DFT results

With r2SCAN meta-GGA, we obtain for Hf9Mo4Co (10-13) (P63/mmc, no. 194) (without spin polarization) a surface formation energy of 2.3 J/m².
Calculations on Hf2TiN (10-12) (P63/mmc, no. 194) with r2SCAN meta-GGA yield a surface formation energy of 2.1 J/m².
With r2SCAN meta-GGA, we obtain for Ba2Sc2O5 (110) (Ima2, no. 46) (remark: may be polar) a surface formation energy of 1.6 J/m².
Calculations on the (10-11) surface of TiCrC2 (P63/mmc) with r2SCAN meta-GGA yield a surface formation energy of 2.4 J/m².
Calculations on the (211) surface of MgZnPtO4 (Imma) with r2SCAN meta-GGA yield a surface formation energy of 1.6 J/m².
With r2SCAN meta-GGA, we obtain for rock-salt YAs (100) a surface formation energy of 0.7 J/m².
With r²SCAN+rVV10, we obtain for In5Bi3 (310) (I4/mcm, no. 140) a surface formation energy of 0.5 J/m².
With r2SCAN meta-GGA, we obtain for TlAlF4 (100) (C2/c, no. 15) a surface formation energy of 0.2 J/m².